Calculated properties

KNaH2O2 in Pm
functional: GGA-PBEsol
m_e*: 0.48 m_e